First-principles data

Crystal, Space group, Method, Elastic Debye temperature [K]
La₃AuO₆, P2/m, DFT (r2SCAN), 307.9